Computed values

crystal  symmetry  functional  density of states N(E) averaged over approximately E$_F$ ± 0.4 eV [states/eV per atom]
La$_8$IrPt$_5$  I$\bar{4}$  HSE06 hybrid DFT  0.710